Crystal	Space group	Case	Method	Remark	Mean electron effective mass [electron masses]
orthorhombic Mg₃MoN₄	Pmn2₁	(010)-plane biaxial strain: +1.5%, cell clamped out of plane	PBEsol	doubtful	2.54